DFT results

| formula | system | method | remark | result |
|---|---|---|---|---|
| the reaction cyclo[CCCH2CH2CHCHCH2CH]* + O* → cyclo[CCCH2CHCHCHCH2CH]* + OH* on Rh(211) | - | r2SCAN+rVV10//rev-vdW-DF2 | the same calculation in rev-vdW-DF2 missed its lab check; the slab's lower magnetic state isn't used | activation barrier from the separately adsorbed reactants 1.51 eV |
| bare (0001) face of ruthenium | reaction Ru(acac)2(CO)2 → Ru(acac)2(CO)* + CO* (Ru(acac)2(CO)2 = bis(acetylacetonato)dicarbonylruthenium) at a full inhibitor layer of aniline (bound by aniline → C6H6N* + ½ H2; 1.9 per nm²), less one molecule per cell,, 1.57 nm² surface unit cell | r2SCAN+rVV10 | not checked against measurements | transition-state energy (relative to the separated reactants) -3.05 eV; activation barrier (from the adsorbed state) 0.10 eV; shift of the transition-state energy by the inhibitor (inhibited less uninhibited surface, each at its best site) 0.77 eV; reaction energy (from the separated reactants to the adsorbed products) -3.57 eV |
| B19 IrW | - | RPBE + Boltzmann transport | the same calculation in r2SCAN missed its lab check | phonon-limited resistivity at 673 K (along a) 27.3 μΩ cm; phonon-limited resistivity at 673 K (along b) 27.0 μΩ cm; phonon-limited resistivity at 673 K (along c) 28.5 μΩ cm; phonon-limited resistivity at 673 K (averaged over directions) 27.6 μΩ cm |
| CCHC(ads) → CHC(ads) + C(ads) on Co(0001) | - | harmonic transition-state theory on optB88-vdW//rev-vdW-DF2 | the same calculation in rev-vdW-DF2 missed its lab check on barriers; the barrier may be too low, as DFT didn't follow the whole path | log10 of the forward rate constant in s⁻¹ (200 °C) 2.1; log10 of the forward rate constant in s⁻¹ (300 °C) 4.1; log10 of the forward rate constant in s⁻¹ (400 °C) 5.5; log10 of the backward rate constant in s⁻¹ (300 °C, per site at unit coverages) 4.5 |
| reaction CCHCHC(O)CHC* + O* → CCHC(O)CHCC* + OH* on the Mo(110) surface | - | harmonic transition-state theory on RPBE//rev-vdW-DF2 | - | log10 of the forward rate constant in s⁻¹ (200 °C, per site at unit coverages) -7.5; log10 of the forward rate constant in s⁻¹ (300 °C, per site at unit coverages) -3.8; log10 of the forward rate constant in s⁻¹ (400 °C, per site at unit coverages) -1.3; log10 of the backward rate constant in s⁻¹ (300 °C, per site at unit coverages) 5.1 |
| InGaZnO4 (amorphous) | O atom (bonded to 1 In, 1 Ga and 1 Zn; 2.98 Å from the defect) at an O vacancy (charge 0; the missing O was bonded to 2 In, 1 Ga and 1 Zn; nearest metals Ga at 1.4 Å, In at 2.0 Å, Zn at 2.5 Å, In at 2.7 Å and Zn at 3.2 Å) | r2SCAN meta-GGA | such values missed their lab check; a learned potential made the glass | quadrupole coupling C_Q of ¹⁷O 5.52 MHz; field-gradient asymmetry η 0.54 |
| gas-phase reaction SiH3OCH(CH2N(CH3)2)(CH3) → SiHOCH(CH2N(CH3)2)(CH3) + H2 | - | transition-state theory on ωB97M-V//PBE0-D3(BJ) with Lindemann falloff | this method missed its lab check on main-group rates | log10 of the rate constant in s⁻¹ (300 °C, in 100 Pa of N2) -10.5 |
| Gd,Sc-codoped t-Hf0.5Zr0.5O2 (P42/nmc) with 6.25% Gd and 6.25% Sc on the cation sublattice and 3.12% of O sites vacant for charge compensation | zero external stress, random alloy modelled by one Hf14Zr14Gd2Sc2O62 SQS | r2SCAN+rVV10 | not checked against measurements | shortest edge of the pseudocubic cell 5.091 Å; middle edge of the pseudocubic cell 5.091 Å; longest edge of the pseudocubic cell 5.152 Å |
| In-Ga-Zn oxide (amorphous, 1:4:1 metal atomic ratio) | Ga atom (neighbours O at 1.84, 1.88, 1.99 and 2.22 Å; nearest metal Ga at 2.82 Å; 1.76 Å from the defect) at an O vacancy (charge +1; the missing O was bonded to 3 Ga; nearest metals Ga at 1.6 Å, Ga at 1.8 Å, Ga at 2.4 Å, Ga at 3.6 Å and Ga at 3.7 Å) | LAK on r2SCAN geometries | a learned potential made the glass; this form is never the stable one in HSE06 | net s spin on the atom (in its PAW sphere) 0.040 electrons; net p spin on the atom (in its PAW sphere) 0.062 electrons; net d spin on the atom (in its PAW sphere) 0.016 electrons |
| gaseous MoOBr4 | name: tetrabromooxomolybdenum | binary-encounter-Bethe (BEB) theory on Hartree-Fock orbitals with an ωB97M-V threshold | not checked against measurements; Hartree-Fock's electronic state may differ from DFT's | electron-impact ionization rate coefficient (Maxwellian electrons, kT = 2 eV) 4.5e-16 m³/s; electron-impact ionization rate coefficient (Maxwellian electrons, kT = 3 eV) 4.1e-15 m³/s; electron-impact ionization rate coefficient (Maxwellian electrons, kT = 5 eV) 2.8e-14 m³/s; electron-impact ionization rate coefficient (Maxwellian electrons, kT = 10 eV) 1.4e-13 m³/s |
| the reaction Al(dmap)Cl* → AlCl* + dmap* on Al-terminated θ-CuAl2(001) | dmap: 1-dimethylamino-2-propoxide | rev-vdW-DF2 | DFT didn't follow the whole path | Al-O distance in the transition state (breaking bond) 2.71 Å; magnitude of the transition state's imaginary frequency (rigid slab) 81 cm-1; net Bader charge on the adsorbate in the transition state -1.18 e; zero-point correction to the forward barrier -0.05 eV |
| W at the coincidence interface of Ir(111) with Ti-terminated TiN(111) | substituting on the most open Ir site, one solute atom per 1.02 nm², matched at 16:13 surface cells, rotated by 13.9°, TiN strained by 0.8% and 0.8% | r2SCAN meta-GGA | not checked against measurements; an idealized interface, with no sites tried inside the TiN | segregation energy from a substitutional site in bulk Ir (negative if bound) 1.34 eV |
| amorphous Al2O3 with 7.2 OH per nm² | MoOCl4 adsorbed on a full inhibitor layer of aniline (bound by aniline + OH* → C6H6N* + H2O; 4.5 per nm²), 1.11 nm² cell | rev-vdW-DF2//r2SCAN+rVV10 | not checked against measurements; one patch of a glass that a learned potential made; the adsorbed precursor is ionized, so this holds only at about one per cell; the slab has a lower form | molecular adsorption energy (negative if bound) -0.67 eV |
| HfCl2 + Cl channel of gas-phase HfCl3 dissociation | - | B2GP-PLYP-D3(BJ)//ωB97X-D3(BJ) | not checked against measurements; spin-contaminated | bond dissociation energy at 0 K 5.21 eV |
| gas-phase reaction HfI4 + cyclo[NHSiH2NHSiH2] → Hf(NHSiH2NHSiH2I)I3 | second reactant: a molecular model of a silazane ring of two Si; surface modeled: silicon nitride | PBE0-D3(BJ)//ωB97X-D3(BJ) | not checked against measurements; a structure keeps a stray imaginary mode | activation enthalpy at 298 K (from separated reactants, singlet path) -23.8 kJ/mol |
| an isolated pair of neutral P and Ar atoms | lowest electronic state found, relative to the separate atoms | scalar-relativistic MP2 | not checked against measurements | interaction energy (1.6 Å apart) 7.580 eV; interaction energy (1.8 Å apart) 4.255 eV; interaction energy (2 Å apart) 2.869 eV; interaction energy (2.2 Å apart) 2.202 eV; interaction energy (2.4 Å apart) 1.231 eV; interaction energy (2.6 Å apart) 0.664 eV |